Calculated properties

1. splitting of chemisorbed Al(CH3)2Cl2 into adsorbed Al(CH3)2Cl and a chlorine adatom on Al-terminated RuAl(100): rev-vdW-DF2 (remark: this method puts whole depositions too far uphill) Δ_rE for separately adsorbed species -0.12 eV
2. otherwise H-passivated Si(110) surface, reaction AsH2C(CH3)3(g) → AsHC(CH3)3* + H* (dissociative adsorption) at two bonded surface atoms (bare Si and bare Si), 1.25 nm² simulation cell: transition-state theory on RPBE//r2SCAN+rVV10 (remark: r2SCAN+rVV10 missed its lab check on barriers) log10 k (s⁻¹) for barrier crossing from the adsorbed state, 400 °C 10.4
3. the gas-phase dissociative ionization e⁻ + SiH2(iBu) → SiH(iBu)⁺ + H + 2 e⁻: ωB97M-V//ωB97X-D3(BJ) (remark: not checked against measurements) thermochemical threshold at 0 K 10.54 eV
4. reaction CH2C* → CH2* + C* on Mo/Si-terminated tetragonal MoSi2(110): rev-vdW-DF2 (remark: not checked against measurements) Δ_rE for separately adsorbed species 0.48 eV
5. In-substituted wurtzite AlN (16.7% cation-site substitution), (0001) epitaxial film, 0% biaxial strain, alloy modeled by one Al40In8N48 SQS, polarization reversal of 48 formula units along the lowest path found without constraints: r2SCAN+rVV10 volume per cation at the transition state 22.57 Å³, c/a ratio at the saddle point 1.633, theoretical bandgap energy (at the transition state) 2.91 eV
6. OH(ads) on Si0.5Ge0.5(100)-(2×1)-H, with two H per dimer, one on each atom, coverage 0.82 × 10¹⁴ cm⁻², molecular state: rev-vdW-DF2//r2SCAN+rVV10 (remark: not checked against measurements; one random arrangement of the alloy; a bond of the surface opens) adsorption energy, defined as E(adsorbate/surface) − E(surface) − E(free adsorbate) -2.88 eV
7. CCHCHC(O)CHC adsorbed on Rh(111): optB88-vdW//rev-vdW-DF2 (remark: the same calculation in rev-vdW-DF2 missed its lab check) formation energy taking CH4(g), H2O(g) and H2(g) as reference states 6.86 eV
8. Pbcn-phase Hf0.5Zr0.5O2 with Sn substituting 12.5% of the cations, fully relaxed, single Hf14Zr14Sn4O64 SQS: r2SCAN+rVV10 Bader charge of Sn (average) 2.62 e, Bader charge of Hf (average) 2.74 e, Bader charge of Zr (average) 2.71 e, Bader charge of O (average) -1.35 e
9. pristine surface of amorphous InGaZnO4, C atom (bonded to O and W, and to O of the surface) of intact adsorbed W(CO)6, surface coverage 0.86 nm⁻²: HSE06 ΔSCF on r2SCAN+rVV10 geometries (remark: its lab check passed, but had no case like this; one small patch, and a learned potential made the glass; a bond of the surface opens; less sure, as electrons probably drifted into a level that the hole pulls down) C 1s binding energy (referenced to the vacuum level of the adsorbate-free surface, calibrated to one measured line) 294.02 eV
10. low quartz (SiO2), V(O)-Hf(Si) pair, charge -1, spin 1/2, about C1 symmetry, nucleus: O with 2 Si at 1.61 to 1.62 Å, 3.5 Å from the atom with the most spin: DFT-HSE06 (remark: a lower, rearranged state exists) p-projected spin magnetization within the atom's PAW sphere 0.004 electrons
11. Ni3Sb in Pmmn, with the a axis shorter than b: r2SCAN + SOC (remark: not checked against measurements) Sharvin conductance per unit area through the (001) plane 0.848 ×10¹⁵ S/m², Sharvin conductance per unit area through the (100) plane 0.960 ×10¹⁵ S/m², Sharvin conductance per unit area through the (010) plane 0.725 ×10¹⁵ S/m², Sharvin conductance per unit area through the (110) plane 0.912 ×10¹⁵ S/m², Sharvin conductance per unit area through the (101) plane 0.947 ×10¹⁵ S/m², Sharvin conductance per unit area through the (011) plane 0.785 ×10¹⁵ S/m²
12. layered hexagonal (held flat) GaN with Sc on 8.33% of the cation sites, clamped to the wurtzite phase's (0001) plane at +1% biaxial strain, one quasi-random Ga44Sc4N48 cell: HSE06 on r2SCAN+rVV10 geometries (remark: this method missed its lab check) theoretical bandgap energy (counting any defect levels) 3.10 eV
13. e + TaCl2(NH2) → Cl + TaCl(NH2)+ + 2e (dissociative ionization, gas phase): ωB97M-V//ωB97X-D3(BJ) (remark: not checked against measurements; a ground state's spin is unsure; spin-contaminated) thermochemical threshold at 0 K 12.12 eV
14. dissociative ionization of gaseous W(CO)3(NH3) by electron impact to give W(CO)3 + NH3⁺ + 2 e⁻: B2GP-PLYP-D3(BJ)//ωB97X-D3(BJ) (remark: not checked against measurements) thermochemical threshold at 0 K 11.74 eV
15. W (110), bare, reaction RuCp2 → Ru(C5H5)* + C5H5* (RuCp2 = bis(cyclopentadienyl)ruthenium), 1.13 nm² periodic slab model: r2SCAN+rVV10 (remark: not checked against measurements) reaction energy from the separated reactants to the adsorbed products -4.98 eV
16. CaNiIn4 in Cmcm, r2SCAN cell and atomic positions, with b > c > a: HSE06 + Boltzmann transport with a constant relaxation time (remark: the same calculation in r2SCAN missed its lab check on Hall coefficients for a constant mean free path) ordinary low-field Hall coefficient R_H for B ∥ a at 295 K (negative for electrons) 0.089 ×10⁻¹⁰ m³/C, ordinary Hall coefficient for B ∥ b and ω_cτ ≪ 1 at 295 K (R_H < 0 for electrons) 0.932 ×10⁻¹⁰ m³/C, normal Hall coefficient at 295 K in a weak magnetic field parallel to c (negative for n-type conduction) 2.48 ×10⁻¹⁰ m³/C, direction-averaged ordinary low-field Hall coefficient R_H at 295 K (negative for electrons) 1.17 ×10⁻¹⁰ m³/C